Calculated properties

bulk ZrF₄ crystal (C2/c), etch reaction ZrF4(s) + CO(g) → ZrF4(CO)(g)
functional: rev-vdW-DF2//r2SCAN+rVV10
remark: only r2SCAN+rVV10 has a lab check's verdict
ΔE_rxn per atom removed (overall reaction): 1.62 eV

InGaZnO₄ in the amorphous phase, O atom (bonded to 2 In and 1 Ga; 3.59 Å from the defect) at an O vacancy holding two H (charge +2; as one H on metal and a hydroxyl; the missing O was bonded to 3 In and 1 Zn; nearest metals In at 1.8 Å, Zn at 2.0 Å, In at 2.4 Å, In at 2.6 Å and Ga at 3.5 Å)
functional: r2SCAN
remark: not checked against measurements; a learned potential made the glass; includes a lasting rearrangement of the glass; without the cell's charged background, about 0.2 eV higher per unit of positive charge; with the core hole its sign may differ
initial-state O 1s core-level binding energy shift relative to the O average in the defect-free film: -0.12 eV
defect-induced initial-state shift in the O 1s binding energy of the same atom: -0.02 eV

hexagonal Ru (No. 194), Sn solute atom at the (0001) surface, A step (close-packed, square microfacet) of the unreconstructed stepped (011̄9) surface, 10.5 Å mean terrace width, A/B steps alternating, 1 Sn every 8.1 Å along the step, referenced to substitutional Sn on a mid-terrace Ru site in the top layer
functional: RPBE on rescaled PBEsol geometries
remark: not checked against measurements
relative energy of the solute on a step-edge Ru lattice site: -0.34 eV
substitutional site energy at a surface-layer Ru position at the step bottom: 0.71 eV
energy of the adatom site at the step, with the extra Ru atom at its bulk chemical potential: -0.33 eV
terrace adatom site energy E_site (bulk reference for the extra host Ru atom): 0.59 eV

α-cristobalite SiO₂(101) surface with 4.9 single silanol groups per nm², C atom (in C6H20HfLaN3O2; bonded to 3 H, N and La) of the adsorbed product of the step La-O-H* + Hf(NMe2)4 → La-O-Hf(NMe2)3* + HNMe2 (earlier: LaCp3 binds at O-H and loses Cp as CpH, then H2O replaces the grafted group's Cp with OH, releasing CpH (twice)), θ = 0.61 nm⁻²
functional: r2SCAN ΔSCF on r2SCAN+rVV10 geometries
remark: its lab check passed, but had no case like this; the product may have lower forms; less sure, as electrons probably drifted into a level that the hole pulls down
carbon 1s ionisation energy referred to the adsorbate-free surface's vacuum level after calibration against a single measured line: 291.75 eV